Calculated properties

r2SCAN gives B2 Co5 Ta3 [P4/mbm, No. 127] a formation enthalpy of -0.37 eV/atom.
r2SCAN gives Li1 O4 Y1 Zr1 [Pmc2_1, No. 26] a mass density of 4.56 g/cc, an energy relative to competing phases of 73 meV atom⁻¹ and a cohesive energy (E_coh) of 6.64 eV/atom.
r2SCAN+D4 gives As1 I3 Li6 [P6_3mc, No. 186] a theoretical E_g (direct) of 2.48 eV.
r2SCAN+rVV10 gives spinel HgAl2Se4 a mass density of 5.94 g/cc and a cohesive energy (E_coh) of 3.50 eV/atom. Measurements on it find a density of 6.06 g/cm³ (spinel, metastable high-pressure phase, X-ray density).